crystal	symmetry	system	theory	remark	net spin moment [μ_B/atom]	experiment
MnBi<sub>2</sub>S<sub>4</sub>	R-3m	2D slab, 2 layers	rev-vdW-DF2	-	0.7	-
half-Heusler NiMnSb	-	-	PBEsol	-	1.3	saturation moment per atom 1.28 μB (C1b)
B20-type MnGe(001) surface	-	9.5 Å film	PBE	-	1.1	-
D019 Fe3Ga	P63/mmc	(0001) surface, 8.2 Å film	r2SCAN	-	1.9	-
Ge2Mn6SiSn3Y	P-6m2, No. 187	-	r2SCAN	-	1.1	-
FePb2TaO6	Fm-3m	-	PBEsol	-	0.5	-
Mg3CuCl8	P2/m	sheet, 1 layer	LDA	-	0.0	-
VTiO<sub>4</sub>(010) surface	Cmmm	6.5 Å film	PBEsol	-	0.2	-
HfZr2VN4	Cmmm	-	PBEsol	-	0.1	-
Fe<sub>3</sub>Sn(0001) surface	P6<sub>3</sub>/mmc	4.3 Å film	PBEsol	-	1.8	-
CdMnBr4	-	sheet	PBEsol	-	0.8	-
CoPd	C2/m	(100) surface, 17.4 Å film	PBE	-	1.1	-
Pd<sub>2</sub>Ni<sub>5</sub>	C2/m	-	LDA	-	0.5	-
Rb<sub>2</sub>OsBr<sub>6</sub>(111) surface	Fm-3m	11.9 Å film	PBEsol	-	0.2	-
B31 MnP	-	-	PBE	-	0.7	saturation moment per atom 0.6 μB (low-temperature saturation value)
Cr<sub>3</sub>S<sub>4</sub>(001) surface	C2/m	10.4 Å film	PBEsol	not the ground state	1.1	-
VGeSn(010) surface	Fdd2	4.5 Å film	PBE	-	0.0	-
AlB2-type CrB<sub>2</sub>	-	-	PBEsol	-	0.2	-
HfVO4	I41md	-	r2SCAN	-	0.2	-
MnFeCo2	Immm	(010) surface, 6.1 Å film	PBE	-	2.4	-
VNbO4	P21/c	-	PBEsol	-	0.3	-
TiGaCl<sub>6</sub>	R3	2D slab, 1 layer	PBEsol	-	0.1	-
Fe<sub>2</sub>ZnGe	P4/mmm	-	PBEsol	-	0.4	-
KFe2As2	I4/mmm	-	PBE	-	0.3	-
Fe<sub>2</sub>CoPd(001) surface	Cmcm	4.0 Å film	optB88-vdW	-	2.0	-
fcc Ni(001) surface	-	15.6 Å film	PBEsol	-	0.7	-
PtCu<sub>2</sub>Al<sub>2</sub>	-	thin (001)-oriented layer, about 13 Å thick ({110} on the underlying tetragonal axes), with Co for the outermost Cu	PBE+rVV10L	-	0.1	-
fcc CoH	-	-	r2SCAN	-	0.7	-
L12 Fe3Pt	Pm-3m	(111) surface, 6.5 Å film	PBE	-	2.3	-
La<sub>4</sub>Mn<sub>7</sub>CoGe<sub>4</sub>	R3m	-	r2SCAN	-	0.8	-
VP<sub>2</sub>O<sub>7</sub>	P2<sub>1</sub>	-	PBE+U	-	0.1	-
Ta2C	-	(10-10) film, about 8 Å thick, with Ti for the outermost Ta	PBEsol	-	0.2	-